First-principles data

1. BiTeCl (10-12) surface in P63mc: r2SCAN+rVV10 (remark: perhaps lowered by a distortion) surface energy 0.46 J/m2
2. FeV2O6 in P-1: r2SCAN+U formation energy -2.18 eV/atom [experiment: FeV2O6 (phase not stated): formation enthalpy -1899 kJ/mol, or -2.187 eV/atom (298 K)]
3. Sr2(O2)F2 in C2/m: DD-r2SCANH with spin-orbit coupling excess of the least direct gap over the band gap by DD-r2SCANH 0.34 eV
4. monoclinic ZrO2 in P21/c: r2SCAN+U (on a learned potential's structures, which DFT didn't relax again where its forces were small, with any size correction from that potential's own relaxations) (remark: here with no correction for the supercell's size) migration barrier for O by vacancies along the easiest path 0.75 eV
5. CaAg4MgS4 in P-3m1: r²SCAN density 5.24 g/cm³, energy above competing phases 66 meV/atom, cohesive energy 3.55 eV/atom
6. Cs3Mg2Cl7 in I4/mmm: the RPA on the rivals' mixture (on r2SCAN's orbitals) energy above the rivals' mixture by the RPA 2 meV per atom
7. ordered Mg0.25Hg0.0625Cd0.6875Te in I-42m: HSEsol volume 33.9 Å³/atom
8. LaAgTe2 in P2/m: r2SCAN+rVV10 volume 33.4 Å³/atom